When ScIrSb (space group F-43m) is calculated with DFT-r2SCAN, the volume is 20.9 Å³ per atom. We ran Boltzmann equation in r2SCAN+rVV10 on SnP2Se3S3 (space group R3) and found that its share of the lattice thermal conductivity that is tunnelling between modes at 300 K by the Boltzmann equation in r2SCAN is 1.97 %, its ratio of the best direction's lattice thermal conductivity to the worst's at 300 K by the Boltzmann equation in r2SCAN is 3.61, its lattice thermal conductivity in its worst direction at 300 K by the Boltzmann equation in r2SCAN is 1.21 W/(m K), its mean width of the phonons, as a share of their frequency, at 300 K by the Boltzmann equation in r2SCAN is 1.39 % and its mean lattice thermal conductivity at 300 K by the Boltzmann equation in r2SCAN is 3.32 W/(m K). We ran DFT-r2SCAN on TaMnGe (space group P-62m) (remark: the magnetic order is undecided) and found that its largest atomic moment is 3.02 μB, its magnetisation is 0.21 T, its size of the spin polarisation at Fermi level is 22 % and its lead of parallel spins over the best other order is -71 meV per magnetic atom. We ran DFT-HSE06 on lithium thioantimonate (space group Pmn21) and found that its calculated band gap is 3.36 eV. We ran DFT-r2SCAN on Pd2AgAl (space group P4/mmm) and found that its plasma energy in r2SCAN is 6.93 eV, its resistivity at 300 K of a square wire 8 nm wide in r2SCAN is 15.1 μΩ cm, its phonon-limited resistivity at 77 K by Ziman's formula in r2SCAN is 0.77 μΩ cm, its Drude lifetime of the electrons at 300 K in r2SCAN is 21.9 fs, its rise of the phonon-limited resistivity with temperature at 300 K is 0.364 % per K and its ratio of the highest to the lowest resistivity by direction in r2SCAN is 1.43. We ran DFT-r2SCAN on AgCuCdSiSe4 (space group I-4) and found that its shear modulus is 19 GPa and its Young's modulus is 52 GPa. We ran DFT-r2SCAN on the (411) surface of Ag5Zn4 (space group I4/mmm) (remark: perhaps lowered by a distortion) and found that its surface energy is 0.97 J/m². When cuprous oxide (space group Pn-3m) is calculated with DFT-r2SCAN, the net moment is 0.00 μB per atom. We ran Boltzmann equation in r2SCAN on zinc tantalate (space group P42/mnm) and found that its share of the lattice thermal conductivity that is tunnelling between modes at 300 K by the Boltzmann equation in r2SCAN is 15.18 %, its ratio of the lattice thermal conductivity in r2SCAN at 300 K in the best direction to that in the worst is 1.15, its lattice thermal conductivity in r2SCAN at 300 K in the worst direction is 4.07 W/(m K), its mean width of the phonons, as a share of their frequency, in r2SCAN at 300 K is 4.2 % and its mean lattice thermal conductivity at 300 K by the Boltzmann equation in r2SCAN is 4.47 W/(m K). We ran r2SCAN, from the Fermi surface on Dy2Ni12As7 (space group P-6) and found that its mean plasma frequency is 1.95 eV. When hexagonal La2O2S (space group P-3m1) is calculated with Boltzmann equation in r2SCAN, the share of the lattice thermal conductivity that is tunnelling between modes at 300 K by the Boltzmann equation in r2SCAN is 1.00 %, the ratio of the best direction's lattice thermal conductivity to the worst's at 300 K by the Boltzmann equation in r2SCAN is 1.36, the lattice thermal conductivity in its worst direction at 300 K by the Boltzmann equation in r2SCAN is 8.64 W/(m K), the mean width of the phonons, as a share of their frequency, at 300 K by the Boltzmann equation in r2SCAN is 1.70 %, the mean lattice thermal conductivity at 300 K by the Boltzmann equation in r2SCAN is 10.69 W/(m K) and the mean lattice thermal conductivity in r2SCAN at 300 K in grains of 20 nm is 3.38 W/(m K). In the lab, La2O2S (P-3m1) shows a thermal conductivity of 0.05 W/(cm K) (hexagonal, single crystal). When La3GaSe6 (111) (space group Cmc21) is calculated with r2SCAN+rVV10, the surface energy is 0.68 J/m². When AgScS2 (space group R3m) is calculated with strained cells' stresses (r2SCAN+rVV10), the longitudinal modulus, as AMSET was given it is 102 GPa. When Hf6PtC4 (space group C2/m) is calculated with DFT-r2SCAN, the bulk modulus is 185 GPa. We ran DFT-r2SCAN on MgNb4O10 (space group P1) and found that its lattice thermal conductivity in its best direction at 300 K by the Boltzmann equation in r2SCAN is 7.38 W/(m K). When Heusler Cu2ZrAl is calculated with DFT-r2SCAN, the shear modulus is 56 GPa and the Young's modulus is 148 GPa. We ran isotropic Eliashberg theory in r2SCAN on Sc2Si3 (space group Fdd2) and found that its superconducting temperature by isotropic Eliashberg theory in r2SCAN, with any correction for spin-orbit coupling is 0.2 K. When RbLaSe4 (space group P4/nbm) is calculated with r2SCAN+rVV10, the Fröhlich coupling α of the electrons is 1.34, the binding of the electrons' large polaron is 25.9 meV, the mass of the electrons' large polaron is 0.642 mₑ, the Fröhlich coupling α of the holes is 1.55, the binding of the holes' large polaron is 29.8 meV and the mass of the holes' large polaron is 0.862 mₑ. When GeIBr (space group P3m1) is calculated with HSE06+D3, the volume is 31.1 Å³ per atom. We ran DFT-HSE06 on SrIn2P2 (space group P63/mmc) and found that its lattice thermal conductivity along a at 300 K by the Boltzmann equation in HSE06 is 7.70 W/(m K), its lattice thermal conductivity along b at 300 K by the Boltzmann equation in HSE06 is 7.70 W/(m K), its lattice thermal conductivity along c at 300 K by the Boltzmann equation in HSE06 is 5.23 W/(m K), its free path beyond which half of the heat is carried at 300 K by the Boltzmann equation in HSE06 is 56.5 nm, its mean lattice thermal conductivity with one isotope of each element at 300 K by the Boltzmann equation in HSE06 is 6.91 W/(m K) and its share of the heat-carrying phonons' scattering that is by four-phonon collisions at 300 K by the Boltzmann equation in HSE06 is 6.9 %. We ran DFT-r2SCAN on YZr3N4 (space group Cmmm) (spin-orbit: if heavy) and found that its resistivity at 300 K of a square wire 8 nm wide in r2SCAN, with any correction for spin-orbit coupling is 26.4 μΩ cm. We ran r2SCAN+rVV10 on CdSn2As2 (01-18) (space group R-3m) and found that its work function is 4.33 eV. We ran DFT-r2SCAN on the (110) surface of NdAg8Zn4 (space group I4/mmm) and found that its work function is 3.84 eV. When CsP3O8 (space group P-1) is calculated with DFT-HSE06, the calculated least direct gap is 6.75 eV. When Ga4SnSb2S (space group I-42m) is calculated with r2SCAN+rVV10, the net moment is 0.00 μB per atom. We ran DFT-HSE06 on BaTiOF4 (space group Pca21) and found that its net moment is 0.00 μB per atom. When tungsten (211) (space group Pm-3n) is calculated with DFT-r2SCAN, the work function is 4.50 eV. In the lab, W (Im-3m) shows a work function of 4.5 eV ((211) face, photoelectric). We ran strained cells' stresses (r2SCAN+rVV10) on lead hexathiohypodiphosphate (space group P21/c) and found that its longitudinal modulus, as AMSET was given it is 61 GPa. When ZrFe4Al (space group F-43m) is calculated with DFT-r2SCAN, the calculated band gap is 0.00 eV. We ran anisotropic Eliashberg theory in r2SCAN on orthorhombic palladium monosilicide and found that its superconducting temperature by anisotropic Eliashberg theory in r2SCAN is 0.2 K. Measurements on it find a superconducting temperature of 0.93 K (B31). We ran r2SCAN+rVV10 on CuPt2Se4 (space group P2/m) (remark: without scattering by electrons) and found that its lattice thermal conductivity along a at 300 K by the Boltzmann equation in r2SCAN is 8.43 W/(m K), its lattice thermal conductivity along b at 300 K by the Boltzmann equation in r2SCAN is 8.94 W/(m K), its lattice thermal conductivity along c at 300 K by the Boltzmann equation in r2SCAN is 6.75 W/(m K), its mean lattice thermal conductivity with one isotope of each element at 300 K by the Boltzmann equation in r2SCAN is 8.31 W/(m K) and its lattice thermal conductivity in its best direction at 300 K by the Boltzmann equation in r2SCAN is 8.99 W/(m K). We ran r2SCAN+rVV10 on KLiCdTe2 (space group I-4m2) and found that its calculated least direct gap is 1.91 eV.